bare NiAl(110), Cl atom (bonded to W) of intact adsorbed WCl6, coverage 1.08 per nm²
functional: r2SCAN ΔSCF on r2SCAN+rVV10 geometries
remark: not checked against measurements; partly dissociated, with a bond stretched by over 18%; may be in another magnetic state; at best metastable, as a reacted form is lower
initial-state part of the Cl 2p3/2 shift (relative to Cl bonded to W in gaseous WCl6, after adding the adsorbate-free surface's work function): -1.48 eV

clean m-HfO2(-111), Cl atom (in Cl5W; bonded to W; Cl-W 2.34 Å) of reacted WCl6 (split into Cl5W (on Hf and O) and Cl (on Hf)), surface coverage 0.76 nm⁻²
functional: r2SCAN ΔSCF on r2SCAN+rVV10 geometries
remark: not checked against measurements; other products may be lower
initial-state part of the Cl 2p3/2 shift (relative to Cl bonded to W in gaseous WCl6): -1.13 eV